First-principles data

FePt5 (1 1 0) [P4/mmm] (7.7 Å film) was studied in DFT-HSE06 (remark: doubtful), where its D(E) averaged from about 0.2 eV below to about 0.2 eV above EF equals 0.463 states/eV per atom.
Within r2SCAN+SOC, ZrMoN2 (0 1 0) [Pnma] (4.5 Å film) is found to have a D(E) averaged from about 0.2 eV below to about 0.2 eV above EF of 0.572 states/eV per atom.